We ran RPBE//r2SCAN+rVV10 on the reaction Zr* + 4 F* + 4 Sn(acac)2(g) → Zr vacancy + Zr(acac)4(g) + 4 SnF(acac)(g) at a top Zr atom (originally bonded to 6 F; already out on the surface, 6.4 Å from its lattice site) on fluorinated monoclinic ZrO2(-111) surface at a F coverage of 18.0 nm⁻² (1.33 nm² supercell with the surface rebuilt) (remark: r2SCAN+rVV10 missed its lab check on which materials etch; the surface has many rebuilt forms, and lower ones may exist; the surface is metastable, as it has a lower form) and found that its ΔE_rxn per atom removed (overall reaction) is 0.61 eV.